[PBEsol] InGaAs2 [Cm]: unit-cell edge length a = 15.41 angstrom, b = 4.139 angstrom, c-axis length = 9.929 angstrom, calculated density = 5.466 g/cc, mean nearest-neighbor separation = 2.512 angstrom, β (conventional cell) = 105.8 °